Computed values

- Ba4Fe4O9 in P2/m: r²SCAN+U calculated electronic band gap 1.08 eV
- C2Rh3Sr3 in P-62m, no spin: DFT-r2SCAN calculated electronic band gap 0.00 eV